Computed values

With r2SCAN, we obtain for Ca4Nd4Cu3Al2O16 (space group Cmcm) a density of 5.92 g/cm³, an energy above competing phases of 33 meV/atom and a states at Fermi level of 0.00 per eV per atom.

Calculations on Cu2Ag2SeO5 (space group P2_1, #4) with r²SCAN+rVV10 yield a density of 6.62 g/cm³, an energy above competing phases of 80 meV/atom and a cohesive energy of 3.75 eV/atom.

Calculations on LaAlO3 (lanthanum aluminate) (space group R-3, #148) with r2SCAN yield a density of 5.70 g/cm³, an energy above competing phases of 307 meV/atom and a cohesive energy of 6.52 eV/atom. In experiments on LaAlO3 (rhombohedral perovskite, R-3c), the density is 6.51 g/cm³.

Calculations on ScLaSr2O5 (space group Ccce, #68) (ISPIN = 1) with r2SCAN yield a density of 4.98 g/cm³ and a cohesive energy of 6.19 eV/atom.